Simulation summary

low-density amorphous InGaZnO4 (5.53 g/cm³) with an O vacancy, 168-atom supercell, sample 8 by r2SCAN + transition-state theory (remark: a learned potential made the glass; not checked against measurements) → activation energy of the defect's diffusivity (charge +2, 100 to 400 °C) 1.23 eV, log10 of the diffusivity's Arrhenius prefactor in cm²/s (charge +2, 100 to 400 °C) -2.0